crystal, space group, method, remark, energy of mixing from TeSe2 and PoSe2 in the R-3m structure [meV/atom]
PoTe3Se8, P2/m, HSE06+D3(BJ), doubtful: it includes the strain energy of another functional's geometry, 2.645